Calculations on interstitial H (charge +1) in amorphous 1:4:1 indium-gallium-zinc oxide with r²SCAN (remark: not checked against measurements; a learned potential made the glass; without the cell's charged background, about 0.2 eV higher per unit of positive charge; with the core hole its sign may differ; some sites include a lasting rearrangement of the glass) yield an initial-state O 1s BE shift (avg. over non-OH O within 4 Å of the defect vs. same atoms without it, avg. of 8 sites) of 0.14 eV, a minimum over 8 defect sites of the mean initial-state O 1s core-level binding-energy shift of non-hydroxyl O atoms within 4 Å of the defect, relative to the same atoms without the defect of 0.06 eV and an initial-state O 1s binding energy shift (averaged over non-hydroxyl O within 4 Å of the defect, relative to the same atoms in the defect-free structure, maximum of 8 sites) of 0.20 eV.